* RuRh2Ga3 [P4/mmm], (101) surface, 8.5 Å film: MS1 (remark: doubtful: it includes the strain energy of another functional's geometry) surface energy 2.25 J/m2
* Ba2SrCa [F-43m], (110) surface, 6.6 Å film: r2SCAN+SOC (remark: doubtful) density of states within about 0.2 eV of the Fermi level 1.389 states/eV per atom
* HfPd8Al2 [Immm], (0 1 0) face, film thickness 10.3 Å: MACE-MPA-0 (machine-learned potential) surface energy 1.78 J/m2
* Be4Si4SbNAs6 [P1]: r2SCAN+D3(BJ) onset of strong absorption (10 per μm) 2.663 eV, reflectance at 589 nm 32.63 %, refractive index at 589 nm 3.651, extinction coefficient at 589 nm 0.213, refractive index at 193 nm 1.767, extinction coefficient at 193 nm 2.746
* HfCu2Si2 [I4/mmm], (1 0 0) face, film thickness 5.5 Å: hybrid DFT (HSE06) (remark: doubtful: it includes the strain energy of another functional's geometry) surface energy 1.82 J/m2
* δ-molybdenum mononitride [P63mc], Re(Mo) (site 1 of 2), 1/16 substitution: DFT (r2SCAN) density of states within about 0.4 eV of the Fermi level 0.350 states/eV per atom
* MgIr8 [I4/mmm], (110) surface, 11.5 Å film: hybrid DFT (HSE06) (remark: doubtful: it includes the strain energy of another functional's geometry) surface energy 3.12 J/m2
* Ca2MnPd9 [P4/mmm], neutral H(i), pure-element reservoirs, 24-atom supercell: DFT (PBEsol) formation energy -0.72 eV
* LaNiRuGe2 [F222]: DFT (r2SCAN) lattice constant a 5.797 Å, lattice constant b 5.798 Å, lattice constant c 10.77 Å, density 8.148 g/cm³, mean distance to the nearest neighbour 2.577 Å, mean distance from Ni to its 4 nearest neighbours 2.415 Å
* In2GaPAs2 [Pm], neutral P(As) (site 1 of 4), pure-element reservoirs, 24-atom supercell: DFT-LDA (remark: doubtful: it includes the strain energy of another functional's geometry) formation energy -0.01 eV
* dialuminum tritelluride (Al2Te3) [Cc], (0 1 0) face, film thickness 6.3 Å: DFT (PBEsol) calculated band gap 0.84 eV [measured: bulk Al2Te3 (phase not stated): band gap = 2.5 eV]
* NaSrPb3B3N6 [R-3m]: PET-OMAD-S (machine-learned potential) (remark: doubtful: the cell and its end members may not have kept one structure) energy of mixing from NaSr4B3N6 and NaPb4B3N6 in the Im-3m structure -9.603 meV/atom
* Fe3As [Pm-3m], (1 1 1) face, film thickness 4.1 Å: DFT (PBEsol) work function 4.58 eV
* MgZrSb, thin (100)-oriented layer, slab thickness of about 11 Å, indexed in the ordered cell, Mg atoms nearest the surface replaced with Zn: vdW-DF3-opt2 density of states within about 0.2 eV of the Fermi level 0.440 states/eV per atom
* YCo4Sn2Ge4 [I-42m]: PET-OMat-S (machine-learned potential) formation energy -0.33 eV/atom
* FeSn4 [P4/mcc], (1 0 1) face, film thickness 8.5 Å: hybrid DFT (HSE06) calculated band gap 0.00 eV
* ScAlCl6 [No. 146], neutral Cl on the Al site, 32-atom supercell: DFT-LDA net spin moment of the cell 2.001 μB, largest spin moment on one atom 0.309 μB
* Ba4SrAu [P21/m], (0 1 0) face, film thickness 8.4 Å: BLYP+D3(BJ) (remark: doubtful: it includes the strain energy of another functional's geometry) surface energy 0.67 J/m2
* Rh2PtAl [I-4m2], neutral Rh vacancy (site 2 of 2), 32-atom cell: DFT (r2SCAN) density of states within about 0.4 eV of the Fermi level 0.852 states/eV per atom
* CuSbSnS4 [Imma], neutral H(i), pure-element reservoirs, 28-atom supercell: hybrid DFT (HSE06) (remark: doubtful: it includes the strain energy of another functional's geometry) formation energy 0.57 eV
* AgSn2Bi [Cmcm], (0 0 1) face, film thickness 17.1 Å: GAM density of states within about 0.2 eV of the Fermi level 0.501 states/eV per atom
* Ge8S3Se4Te [Pm]: r2SCAN+rVV10 lattice constant a 9.025 Å, lattice constant b 3.775 Å, lattice constant c 10.98 Å
* K2AgBr5 [I4mm]: LAK hole mass (harmonic mean over directions) 0.337 m_e
* TaNb5As2P4 [P1], neutral P(Ta), cell size N_atoms = 48: hybrid DFT (HSE06) calculated gap between filled and empty levels 0.000 eV
* Cd2Hg2SSe3 [Amm2]: PBEsol+D3(BJ) (remark: doubtful: it includes the strain energy of another functional's geometry) formation energy -0.31 eV/atom
* BaFe2Al9 [P6/mmm], neutral B(i), cell size N_atoms = 24: revTPSS density of states within about 0.4 eV of the Fermi level 0.362 states/eV per atom
* CaY4Pt5 [P4/mmm], (1 0 1) face, film thickness 13.5 Å: r2SCAN+SOC work function 3.66 eV
* Mg4Pt2Ga3 [C2/m]: DFT (r2SCAN) lattice constant a 13.78 Å, lattice constant b 4.251 Å, lattice constant c 5.517 Å, density 7.238 g/cm³, mean distance to the nearest neighbour 2.635 Å, β of the conventional cell 98.56 °
* MgScZrIr [F-43m], (1 1 0) face, film thickness 9.4 Å: DFT (PBEsol) surface energy 1.30 J/m2
* La2ZnN2 [I4/mmm]: r2SCAN+SOC density of states within about 0.4 eV of the Fermi level 0.326 states/eV per atom
* Sr3AsClBr2 [P4/mmm], S(Br), 1/8 substitution: DFT (PBEsol) (remark: doubtful) net spin moment of the cell 0.238 μB, largest spin moment on one atom 0.017 μB
* ordered ZnS0.25Se0.75 [Cm], (0 1 0) face, film thickness 9.8 Å: r2SCAN+D4+SOC (remark: doubtful: it includes the strain energy of another functional's geometry) surface energy 0.54 J/m2